DFT results

Sc2O2Se (P63/mmc) | r2SCAN+rVV10 | computed energy gap: 1.5 eV
Mn₂TaO₃F₃ (P2₁) | r2SCAN+U | volume: 13 Å3/atom
Na₂PdF₄ (P2₁/c) | r²SCAN | F₂ release energy: 4.56 eV per molecule | first-stage gravimetric F₂ release capacity: 16.6 %
Na₂MgMn₄Cl₁₃ (C2/m) | r2SCAN+U | volume: 24 Å3/atom